DFT results

Crystal	Symmetry	Theory	Result	measured
AlCaLaO<sub>4</sub>	I4mm, No. 107	r2SCAN meta-GGA	magnetic moment per atom 0.00 μB per atom	-
Mg<sub>31</sub>O<sub>64</sub>Pd<sub>2</sub>Zr<sub>15</sub>	Pm, No. 6	r2SCAN meta-GGA	ρ 3.88 g/cm³; formation energy ΔE<sub>cp</sub> relative to the most competing phases 119 meV atom⁻¹; cohesive energy 5.99 eV/atom	-
Co<sub>2</sub>Ni<sub>2</sub>Zn	I4/mmm, No. 139	r2SCAN meta-GGA	shear modulus μ 93 GPa; Young's modulus of elasticity 240 GPa	-
alpha-HgS	-	r²SCAN+rVV10	ρ 8.11 g/cm³; formation energy ΔE<sub>cp</sub> relative to the most competing phases -158 meV atom⁻¹; cohesive energy 2.15 eV/atom	density 8.1 g/cm³ (alpha, 298 K); HgS (phase not stated): cohesive energy 398.3 kJ/mol (298 K)
AsNa<sub>3</sub>Te<sub>3</sub>	P2<sub>1</sub>3, No. 198	r²SCAN+rVV10	surface energy weighted by Wulff facet area fractions 0.34 J/m2; largest {hkl} Wulff area fraction 41 %; equilibrium crystal shape (ECS) flatness 1; crystal elongation from the Wulff construction 1; sphericity (Wulff construction) 0.95; formation energy at a particle size of 5 nm -0.640 eV/atom	-
Ta<sub>5</sub>Zn	Cmmm, No. 65	r2SCAN meta-GGA	K<sub>0</sub> 191 GPa	-
BeTe<sub>2</sub>Zn	I-42d, No. 122	HSE06 with spin-orbit coupling where it matters, averaged at 300 K, over all directions	average hole effective mass (HSE06) 0.42 m0	-
C<sub>3</sub>NV<sub>4</sub>	Pm-3m, No. 221	r2SCAN meta-GGA	mean atomic volume 8.9 A^3/atom	-